r²SCAN run on amorphous Ga2O3, H atom (neighbours Ga at 1.53 Å (which has 3 O); nearest O at 2.65 and 2.73 Å) at an O vacancy holding one H (charge -1; as H on metal; the missing O was bonded to 3 Ga; nearest metals Ga at 1.9 Å, Ga at 1.9 Å, Ga at 2.0 Å, Ga at 2.6 Å and Ga at 3.2 Å) (remark: such values missed their lab check, which had only other elements; a learned potential made the glass; metals trap two of the electrons) finished: quadrupole coupling C_Q of ²H = 0.090 MHz, field-gradient asymmetry η = 0.05
r²SCAN run on amorphous In-Zn oxide (In:Zn = 2:1), H atom (of a hydroxyl; nearest O at 0.975 and 2.19 Å; its O has Zn at 2.05 Å (which has 4 O), In at 2.21 Å (5 O), In at 2.26 Å (4 O)) at interstitial H (charge -1; as a hydroxyl; nearest metals Zn at 2.5 Å, Zn at 2.6 Å, Zn at 2.6 Å, In at 2.7 Å and In at 2.8 Å) (remark: such values missed their lab check, which had only other elements; a learned potential made the glass; it may ionize in a larger cell; metals trap two of the electrons, and in HSE06 such forms are almost never as stable as charge +1) finished: quadrupole coupling C_Q of ²H = 0.272 MHz, field-gradient asymmetry η = 0.06
HSE06 on r²SCAN geometries run on a-InGaZnO (In:Ga:Zn = 2:3:1), H atom (neighbours Ga at 1.62 Å (which has 3 O), In at 1.98 Å (5 O); nearest O at 2.77 and 2.77 Å) at an O vacancy holding one H (charge +1; as H on metal; the missing O was bonded to 1 In and 2 Ga; nearest metals Ga at 1.8 Å, In at 1.9 Å, Ga at 2.8 Å, Ga at 3.3 Å and Ga at 3.4 Å) (remark: such values missed their lab check, which had only other elements; a learned potential made the glass) finished: quadrupole coupling C_Q of ²H = 0.079 MHz, field-gradient asymmetry η = 0.21
HSE06 on r²SCAN geometries run on amorphous InZnO_x (In/Zn = 1/5), H atom (neighbours Zn at 1.76 Å (which has 3 O), Zn at 1.78 Å (3 O), Zn at 1.97 Å (3 O); nearest O at 2.75 and 2.84 Å) at an O vacancy holding one H (charge +1; as H on metal; the missing O was bonded to 4 Zn; nearest metals Zn at 1.9 Å, Zn at 2.0 Å, Zn at 2.0 Å, Zn at 2.6 Å and In at 3.0 Å) (remark: such values missed their lab check, which had only other elements; a learned potential made the glass) finished: quadrupole coupling C_Q of ²H = 0.038 MHz, field-gradient asymmetry η = 0.55
r²SCAN run on amorphous GaZnO_x (Ga/Zn = 5/1), H atom (neighbours Ga at 1.55 Å (which has 3 O), Zn at 1.93 Å (4 O), Zn at 2.15 Å (4 O); nearest O at 2.33 and 2.37 Å) at an O vacancy with one H 3.9 Å away (charge -1; as H on metal; the missing O was bonded to 2 Ga and 2 Zn; the metals nearest to the vacant site are Ga at 1.4 Å, Ga at 1.7 Å, Ga at 2.1 Å, Ga at 3.0 Å and Ga at 3.6 Å) (remark: such values missed their lab check, which had only other elements; a learned potential made the glass; metals trap two of the electrons) finished: quadrupole coupling C_Q of ²H = 0.085 MHz, field-gradient asymmetry η = 0.24
r²SCAN run on amorphous In-Ga-Zn oxide (In:Ga:Zn = 10:1:1), H atom (of a hydroxyl; nearest O at 0.972 and 2.38 Å; its O has In at 2.19 Å (which has 6 O), In at 2.39 Å (6 O), In at 2.42 Å (6 O)) at interstitial H (charge -1; as a hydroxyl; nearest metals In at 2.5 Å, In at 2.6 Å, In at 2.7 Å, In at 2.7 Å and In at 3.0 Å) (remark: such values missed their lab check, which had only other elements; a learned potential made the glass; it may ionize in a larger cell; metals trap two of the electrons, and in HSE06 such forms are almost never as stable as charge +1; includes a lasting rearrangement of the glass) finished: quadrupole coupling C_Q of ²H = 0.284 MHz, field-gradient asymmetry η = 0.05
r²SCAN run on amorphous In-Ga oxide (In:Ga = 2:1), H atom (neighbours In at 1.79 Å (which has 5 O), In at 1.80 Å (5 O); nearest O at 2.39 and 2.53 Å) at interstitial H (charge -1; as H on metal; nearest metals In at 1.8 Å, In at 1.8 Å, Ga at 3.0 Å, Ga at 3.1 Å and In at 3.3 Å) (remark: such values missed their lab check, which had only other elements; a learned potential made the glass; usually not the lowest form at this charge) finished: quadrupole coupling C_Q of ²H = 0.088 MHz, field-gradient asymmetry η = 0.15
HSE06 on r²SCAN geometries run on amorphous InGaO_x (In/Ga = 1/2), H atom (neighbours Ga at 1.53 Å (which has 4 O); nearest O at 2.72 and 2.86 Å) at an O vacancy holding two H (charge 0; as two H on metals; the missing O was bonded to 2 In and 1 Ga; nearest metals Ga at 1.9 Å, Ga at 2.7 Å, In at 2.9 Å, Ga at 3.2 Å and In at 3.3 Å) (remark: such values missed their lab check, which had only other elements; a learned potential made the glass) finished: quadrupole coupling C_Q of ²H = 0.080 MHz, field-gradient asymmetry η = 0.02